We ran rev-vdW-DF2 on (NF4)(AsF6) [P4/n] and found that its ΔH_f is -1.4 eV/atom. When Sr3HgSnS4F4 [C222_1] is calculated with HSE06, the computed minimum direct energy gap is 2.69 eV and the computed E_g^SOC is 2.67 eV. We ran r2SCAN on GaAs3O9 [Cc] and found that its modulus of rigidity (G) is 37 GPa and its Young's modulus E is 90 GPa. When ordered Ba0.5Sr0.5O [R-3m] is calculated with r2SCAN, the E_ST(h⁺) is 0.40 eV and the depth of the in-gap state of the self-trapped hole is 1.59 eV. When TmPt9Sb2 [P-3m1] is calculated with r2SCAN, the density ρ is 18.03 g/cm3, the energy above the lowest-energy combination of other phases is 98 meV atom⁻¹ and the DOS at E_F is 0.32 per eV per atom. We ran HSEsol on AgCuZnSiS4 [I-4] and found that its magnetic moment per atom is 0.0 μB/atom. When Pb7Cr8PoO32 [P1] is calculated with r2SCAN (remark: the magnetic order is undecided), the magnetic moment per atom is 0.0 μB/atom. When Ba4Nb2O9 [P2/c] is calculated with MS2, the density ρ is 5.69 g/cm3. When BeAl2Si34C36 [Cm] is calculated with r2SCAN, the volume is 10 Å³/atom. When CuBe2GaTe4 [I-4] is calculated with r2SCAN, the electronic part of the relative permittivity at the r²SCAN level is 8.66. When Lu3TiO6 [R-3] is calculated with r2SCAN+U, the incompressibility is 170 GPa. We ran r2SCAN on BaTh2W6Si6C3 [P4/mmm] and found that its ΔH_f is -0.3 eV/atom. When Al4Sb2Te2Se [Cmc21] is calculated with HSE06, the computed band gap is 2.5 eV. We ran r2SCAN on YCoSn2 [P2_1/m] and found that its magnetic moment per atom is 0.0 μB/atom. When Bi6WO12 [R-3] is calculated with r2SCAN+rVV10, the ΔH_f is -1.6 eV/atom. When NiPt2 [P6_3/mmc] is calculated with r2SCAN, the ΔH_f is -0.1 eV/atom. When CsBeSi3P5 [C2/c] is calculated with r2SCAN, the density ρ is 2.96 g/cm3, the energy above the lowest-energy combination of other phases is 4 meV atom⁻¹ and the cohesive energy per atom is 3.99 eV/atom. We ran r2SCAN on the (10-12) surface of Ba9Pd6O2 [P-62m] and found that its γ_surf is 0.4 J/m². When chalcopyrite CuBSe2 is calculated with HSE06, the valence band complexity factor N_v*K* from HSE06 is 1.0, the m_h* in the lightest direction (HSE06) is 0.39 m0, the HSE06 hole effective mass along the heaviest direction is 0.65 m0, the minimum vertical separation between the two highest valence bands near the VBM (HSE06) is 0.25 eV, the assured p-type complexity factor at the HSE06 level is 1.0 and the assured hole density-of-states effective mass (HSE06) is 0.52 m0. When the (111) surface of MgWOsZn [F-43m] is calculated with r2SCAN, the γ_surf is 2.0 J/m². We ran r2SCAN, against HSE06's band edges on P on S's site in YAgS2 [R-3m] and found that its position of the defect's donor level below E_CBM is 2.40 eV, its defect acceptor level above the valence band edge is 1.20 eV, its energy separation between the deepest defect level and the nearest band edge is 1.20 eV, its defect PL peak position is 1.48 eV and its classical capture barrier height in the configuration coordinate diagram is 1.11 eV. When thallium gallium telluride (TlGaTe2) [C2/c] is calculated with r2SCAN+rVV10, the ΔH_f is -0.4 eV/atom. We ran r2SCAN+U on NiTi(PO4)2 [Pnnm] and found that its computed band gap is 2.2 eV. We ran r2SCAN on Rb17Na6InAl8F48 [Immm] and found that its ΔH_f is -3.4 eV/atom. When a neutral missing cobalt atom in Mn4Co4Rh4SnSb3 [P-43m] (Co-rich) is calculated with r2SCAN, the E_f is -0.1 eV. We ran r2SCAN+rVV10 on Ba2TeCl2 [I4/mmm] and found that its magnetic moment per atom is 0.0 μB/atom. When the (100) surface of α-tetraarsenic tetrasulfide is calculated with r2SCAN+rVV10, the γ_surf is 0.2 J/m². We ran r2SCAN, with faces that a learned potential relaxed and DFT didn't on TiHg2 [P6_3/mmc] (face: (0 0 1)) and found that its E_f (5 nm NP, from slabs relaxed by MLIP, not DFT) is 0.205 eV/atom. We ran r2SCAN+U ΔSCF, scaled to measurement on Li3SrSiO3N [P-1] and found that its estimated position of the lowest-energy 4f–5d absorption of trivalent cerium is 2.63 eV. When MoRe2As7 [I4/mmm] (treated as non-magnetic) is calculated with r2SCAN+rVV10, the density ρ is 9.78 g/cm3 and the cohesive energy per atom is 4.52 eV/atom. We ran r2SCAN+rVV10 on Na2LiSbTe3 [P2_13] and found that its ΔH_f is -0.7 eV/atom. When ZnGaSbTe [Pmn2_1] is calculated with r2SCAN+rVV10, the ΔH_f is -0.3 eV/atom.